r2SCAN gives Ti$_{3}$V$_{2}$As$_{3}$ [P6$_{3}$/mcm] a volume of 15 Å³/atom.

r2SCAN gives Sc$_{3}$Cu$_{4}$Si$_{2}$ [P$\bar{6}$2m] a volume of 15 Å³/atom.